Computed values

We ran DFT-r2SCAN on CdHfO3 in Cmcm, no. 63 and found that its mean atomic volume is 12.3 Å^3/atom.
We ran RS-DDH on Ba3Ti2O7 in I4/mmm, no. 139 and found that its calculated smallest direct gap is 3.759 eV.
We ran DFT-r2SCAN on Zn2Hg2SeTe3 in P3m1, no. 156 and found that its mean atomic volume is 30.5 Å^3/atom.
When Sr3HfTi2Pt6 in Cmmm, no. 65 is calculated with DFT-PBEsol, the formation energy from the elements is -0.80 eV/atom.
We ran DFT-r2SCAN on CoGe2 in Cmce, no. 64 (biaxially strained by +3% in the (100) plane, cell otherwise fixed) and found that its average distance from each atom to its closest neighbor is 2.496 angstrom, its shortest center-to-vertex distance in the Co coordination polyhedron is 2.487 angstrom and its maximum first-shell bond length around cobalt is 2.526 angstrom.
When Y2B3C in Imm2, no. 44 is calculated with r2SCAN+SOC (remark: doubtful: it includes the strain energy of another functional's geometry), the formation energy from the elements is -0.54 eV/atom.
We ran DFT-HSE06 on Zr2Rh6B in Fm-3m, no. 225 and found that its lowest ω_opt(Γ) (< 0 if imaginary) is 123.0 cm-1.
We ran DFT-HSE06 on BaAl2Si2O8 in P-3, no. 147 and found that its lowest ω_opt(Γ) (< 0 if imaginary) is 79.39 cm-1.
We ran DFT-r2SCAN on KAgSnF6 in P312, no. 149 and found that its D_calc is 3.879 g/cm3, its average distance from each atom to its closest neighbor is 2.109 angstrom, its cell length a is 5.999 angstrom and its ⟨dNN⟩ (Sn site, 6-fold coordination) is 1.978 angstrom.
When MgCu2InGaS5 in Cm, no. 8 is calculated with DFT-PBEsol, the bulk modulus is 75 GPa.
We ran DFT-HSE06 on SrCaCdAsSb in Cmc21, no. 36 and found that its lowest ω_opt(Γ) (< 0 if imaginary) is 51.43 cm-1.
We ran rVV10 on VTi2Se4Te2 in C2/m and found that its net magnetic moment μ is 0.15 μB/atom.
We ran DFT-HSE06 on PMCA Cu2ZnSnS4 (-2.4% biaxial strain parallel to (001)) and found that its calculated Eg is 1.18 eV.
When Mg2AgZn2Hg in C2/m, no. 12 is calculated with rSCAN, the density of states N(E) averaged over approximately EF ± 0.4 eV is 0.257 states/eV per atom.
We ran DFT-r2SCAN on K2TiCl2I4 in C2/m, no. 12 and found that its calculated smallest direct gap is 1.029 eV.
We ran DFT-r2SCAN on Ba2ScTaO6 in I4/mmm, no. 139 (same cell size and shape as Ba2YTaO6) and found that its lowest ω_opt(Γ) (< 0 if imaginary) is 76.09 cm-1.
We ran DFT-r2SCAN on B3Al2As4Sb in R3m, no. 160 and found that its lowest ω_opt(Γ) (< 0 if imaginary) is 58.33 cm-1.
We ran DFT-r2SCAN on CaAl2Ge2O8 in P-3, no. 147 and found that its formation energy from the elements is -2.66 eV/atom.
We ran optB88-vdW on β-W (-0.5% uniaxial strain parallel to [110]) and found that its density of states N(E) averaged over approximately EF ± 0.2 eV is 0.318 states/eV per atom.
We ran MACE-MPA-0 (machine-learned potential) on ZnY3C in Pm-3m, no. 221 and found that its GH is 44.13 GPa, its polycrystalline Young's modulus (Hill) is 108.8 GPa, its C11 is 129.7 GPa, its C12 is 36.62 GPa, its C44 is 42.59 GPa and its Voigt-Reuss-Hill Poisson ratio ν_VRH is 0.232.
When cubic Cs2NaAlF6 in Fm-3m, no. 225 is calculated with DFT-r2SCAN, the calculated Eg is 8.00 eV.
When Nb3RuN4 in P-3m1, no. 164 is calculated with DFT-HSE06, the density of states N(E) averaged over approximately EF ± 0.2 eV is 0.556 states/eV per atom.
We ran PET-MAD-S 1.6 (machine-learned potential) on CdHg2Zn2Te5 in R3m, no. 160 (same cell size and shape as MgHg2Zn2Te5) (remark: without LO-TO splitting) and found that its top zone-centre optical mode is 190 cm-1.
When Y2LuAlS6 in R3, no. 146 is calculated with r2SCAN+SOC, the calculated Eg is 2.58 eV.